Computed values

W self-diffusion along the Σ11 (113)[1-10] symmetric tilt grain boundary in bcc W by RPBE (remark: the same calculation in r2SCAN missed its lab check) → W vacancy formation energy 1.70 eV, tungsten self-interstitial formation energy 1.49 eV